{"formula": "hexagonal La2O3", "case": "Al–Sr defect pair (Al_La–Sr_La), charge -1, C1 but nearly Cs symmetry, local vibrational mode: the 2nd highest of 4, mostly of atoms other than the defect's Al", "xc": "r2SCAN meta-GGA", "fraction of the mode's kinetic energy on an O atom 1.80 Å from the defect's Al (largest fraction among 3 such atoms)": 0.49, "fraction of the mode's kinetic energy on an O atom 1.80 Å from the defect's Al (2nd largest fraction among 3 such atoms)": 0.18, "kinetic energy distribution (KED) fraction for the 3rd most contributing of 3 O atoms located 1.80 Å from the defect Al": 0.12, "fraction of the mode's kinetic energy on one O atom 1.79 Å from the defect Al atom": 0.11, "mode kinetic energy fraction on the defect Al": 0.09}
{"formula": "α-GaN", "case": "P–F defect pair (P_N–F_i), charge +3, C1 symmetry, local vibrational mode: the 5th highest of 5, in a phonon gap", "xc": "r2SCAN meta-GGA", "remark": "the structure may be metastable in r2SCAN", "mode kinetic energy fraction on the defect P": 0.30, "squared amplitude of the normalized mass-weighted eigenvector on a Ga atom 2.46 Å from the defect P": 0.19, "mode kinetic energy fraction on the defect F": 0.15, "fraction of the mode's kinetic energy on one N atom 1.71 Å from the defect P atom": 0.09, "squared amplitude of the normalized mass-weighted eigenvector on a Ga atom 1.93 Å from the defect F": 0.06, "fraction of the mode's kinetic energy on one N atom 1.78 Å from the defect P atom": 0.02}
{"formula": "cubic MgO", "sg": "Fm-3m", "case": "Ga–N defect pair (Ga_Mg–N_O), charge 0, C4v symmetry, local vibrational mode: the only one, mainly a stretch of Ga-N", "xc": "r2SCAN meta-GGA", "remark": "may lie within the host's longitudinal optical band", "mode kinetic energy fraction on the defect N": 0.70, "squared amplitude of the normalized mass-weighted eigenvector on a Ga atom 1.92 Å from the defect N": 0.03, "tilt of the defect N atom's oscillation direction away from ⟨100⟩ [degrees]": 0}
{"formula": "zincblende GaP", "sg": "F-43m", "case": "Mg–O defect pair (Mg_Ga–O_P), charge -1, Cs symmetry, local vibrational mode: the highest of 3, shared by the defect's O and Mg", "xc": "r2SCAN meta-GGA", "mode kinetic energy fraction on the defect O": 0.74, "mode kinetic energy fraction on the defect Mg": 0.22, "tilt of the defect O atom's oscillation direction away from ⟨111⟩ [degrees]": 24}
{"formula": "cubic Y2O3", "case": "N–N defect pair (N_O–N_O), charge +2, C2 symmetry, local vibrational mode: the only one, mainly a stretch of N-N", "xc": "r2SCAN meta-GGA", "KE(N)/KE(mode) for one of the defect's two N atoms": 0.50, "proportion of the vibrational mode's kinetic energy carried by the other atom of the defect's N pair": 0.50, "tilt of the oscillation direction away from ⟨110⟩ for the other N atom of the defect complex [degrees]": 4}
{"formula": "4H-SiC", "case": "B–Ga defect pair (B_Si–Ga_Si), 4H polytype, charge 0, C1 symmetry, local vibrational mode: the 2nd highest of 2, mostly of atoms other than the defect's B, in a phonon gap", "xc": "r2SCAN meta-GGA", "squared amplitude of the normalized mass-weighted eigenvector on a C atom 1.70 Å from the defect B": 0.25, "modal KE fraction (nearby C, higher value of 2)": 0.21, "normalised kinetic energy distribution (KED) weight of the C atom contributing less to the mode out of 2 nearby": 0.20, "mode kinetic energy fraction on the defect B": 0.06}
{"formula": "zinc-blende InP", "sg": "F-43m", "case": "Mg on In's site next to Si on In's site, charge 0, Cs symmetry, local vibrational mode: the 7th highest of 12 found about its light atoms, mostly of atoms other than the defect's Si and Mg, in a phonon gap", "xc": "r2SCAN meta-GGA", "remark": "further local modes may be missing", "kinetic energy fraction of the mode localized on the smaller contributor of the 2 P neighbors at 2.32 Å from the defect Si": 0.07, "mode kinetic energy fraction on the defect Mg": 0.05}
{"formula": "HfO2", "sg": "Pca21", "case": "Y on Hf's site next to interstitial H, charge -2, C1 symmetry, local vibrational mode: the 3rd highest of 3", "xc": "r2SCAN meta-GGA", "mode kinetic energy fraction on the defect H": 0.93, "fraction of the mode's kinetic energy on one O atom 2.23 Å from the defect H atom": 0.03}
{"formula": "HfZrO4", "sg": "Pc", "case": "W–H defect pair (W_Hf–H_i), polar orthorhombic phase, Hf and Zr in alternate (001) planes, charge -1, C1 symmetry, local vibrational mode: the highest of 3, mainly a stretch of W-H", "xc": "r2SCAN meta-GGA", "mode kinetic energy fraction on the defect H": 0.99}
{"formula": "α-quartz GeO2", "sg": "P3_121", "case": "F–H defect pair (F_O–H_i), charge 0, C1 symmetry, local vibrational mode: the 3rd highest of 3, a bend or wag of H across its bond to Ge, in a phonon gap", "xc": "r2SCAN meta-GGA", "remark": "may lie within the host's longitudinal optical band", "mode kinetic energy fraction on the defect H": 0.59, "squared amplitude of the normalized mass-weighted eigenvector on a Ge atom 1.49 Å from the defect H": 0.07, "kinetic energy distribution (KED) fraction for one oxygen atom in the vicinity of the defect": 0.07, "mode kinetic energy fraction on the defect F": 0.05, "squared amplitude of the normalized mass-weighted eigenvector on a Ge atom 1.74 Å from the defect F": 0.02, "angle between the c axis and the displacement of the defect H atom [degrees]": 51}
{"formula": "B4 ZnO", "case": "N–Li defect pair (N_O–Li_i), charge 0, Cs symmetry, local vibrational mode: the 4th highest of 6", "xc": "r2SCAN meta-GGA", "remark": "may lie within the host's longitudinal optical band", "mode kinetic energy fraction on the defect Li": 0.36, "fraction of the mode's kinetic energy on an O atom 1.91 Å from the defect's Li (larger fraction of 2 such atoms)": 0.13, "proportion of the vibrational mode's kinetic energy carried by an O neighbour 1.91 Å away from the Li of the defect (lesser share of 2 such neighbours)": 0.12, "mode kinetic energy fraction on the defect N": 0.04, "angle between the c axis and the displacement of the defect Li atom [degrees]": 89}
{"formula": "cuprite (Cu2O)", "case": "Na–H defect pair (Na_Cu–H_i), charge +1, C1 symmetry, local vibrational mode: the 2nd highest of 6, a bend or wag of H across its bond to O", "xc": "r2SCAN meta-GGA", "remark": "the structure may be metastable in r2SCAN", "mode kinetic energy fraction on the defect H": 0.97, "tilt of the defect H atom's oscillation direction away from ⟨111⟩ [degrees]": 22}
{"formula": "2H-WSe2", "case": "N–Re defect pair (N_Se–Re_W), 2H polytype, at the measured lattice, charge 0, Cs symmetry, local vibrational mode: the 3rd highest of 4, mainly a stretch of Re-N", "xc": "r2SCAN meta-GGA", "mode kinetic energy fraction on the defect N": 0.96, "squared amplitude of the normalized mass-weighted eigenvector on a Re atom 2.04 Å from the defect N": 0.02, "angle between the c axis and the displacement of the defect N atom [degrees]": 42}
{"formula": "rutile SnO2", "sg": "P42/mnm", "case": "N on O's site next to a vacancy of O, charge +1, Cs but nearly C2v symmetry, local vibrational mode: the only one", "xc": "r2SCAN meta-GGA", "mode kinetic energy fraction on the defect N": 0.89, "higher of the kinetic energy distribution (KED) fractions for the 2 tin atoms 1.98 Å from the defect's nitrogen": 0.02, "kinetic energy fraction of the mode localized on the smaller contributor of the 2 Sn neighbors at 1.98 Å from the defect N": 0.02, "angle between the c axis and the displacement of the defect N atom [degrees]": 0}
{"formula": "zincblende GaSb", "case": "Be–H defect pair (Be_Ga–H_i), charge 0, C3v symmetry, local vibrational mode: the 3rd highest of 4", "xc": "r2SCAN meta-GGA", "remark": "less sure, as it changed much with one k-point", "mode kinetic energy fraction on the defect Be": 0.95, "squared amplitude of the normalized mass-weighted eigenvector on a Sb atom 1.76 Å from the defect H": 0.03, "tilt of the defect Be atom's oscillation direction away from ⟨111⟩ [degrees]": 0}
{"formula": "β-Ga2O3", "case": "C–Li defect pair (C_O–Li_Ga), charge +2, at a 6-fold site of Ga, 3-fold site of O and a 4-fold site of O, C1 symmetry, local vibrational mode: the 2nd highest of 3, mainly a stretch of O-C", "xc": "r2SCAN meta-GGA", "remark": "the structure may be metastable in r2SCAN", "mode kinetic energy fraction on the defect C": 0.59, "fraction of the mode's kinetic energy on one O atom 1.30 Å from the defect C atom": 0.30, "fraction of the mode's kinetic energy on one O atom 1.28 Å from the defect C atom": 0.10}
{"formula": "cubic GaAs", "case": "C–vacancy defect pair (C_As–V_As), charge 0, C1 symmetry, local vibrational mode: the highest of 3, mainly a stretch of Ga-C", "xc": "r2SCAN meta-GGA", "mode kinetic energy fraction on the defect C": 0.93, "squared amplitude of the normalized mass-weighted eigenvector on a Ga atom 1.99 Å from the defect C": 0.06, "tilt of the defect C atom's oscillation direction away from ⟨100⟩ [degrees]": 26}
{"formula": "diamond-cubic Ge", "sg": "Fd-3m", "case": "Sn–H defect pair (Sn_Ge–H_i), at the measured lattice, charge -1, C3v symmetry, local vibrational mode: the highest of 2, mainly a stretch of Ge-H", "xc": "r2SCAN meta-GGA", "remark": "the cell may be too small", "mode kinetic energy fraction on the defect H": 0.99, "tilt of the defect H atom's oscillation direction away from ⟨111⟩ [degrees]": 0}
{"formula": "zincblende CdTe", "case": "P–P defect pair (P_Te–P_Te), charge +2, C1 symmetry, local vibrational mode: the 3rd highest of 7 found about its light atoms, shared by the defect's P and P", "xc": "r2SCAN meta-GGA", "proportion of the vibrational mode's kinetic energy carried by the other atom of the defect's P pair": 0.65, "KE(P)/KE(mode) for one of the defect's two P atoms": 0.28, "squared amplitude of the normalized mass-weighted eigenvector on a Cd atom 2.55 Å from the defect P": 0.04, "tilt of the oscillation direction away from ⟨110⟩ for the other P atom of the defect complex [degrees]": 9}
{"formula": "zinc-blende ZnSe", "sg": "F-43m", "case": "vacancy of Se next to interstitial H, charge -1, C2v symmetry, local vibrational mode: the highest of 3, an asymmetric Zn-H-Zn stretch", "xc": "r2SCAN meta-GGA", "remark": "the cell may be too small", "mode kinetic energy fraction on the defect H": 0.99, "tilt of the defect H atom's oscillation direction away from ⟨110⟩ [degrees]": 0}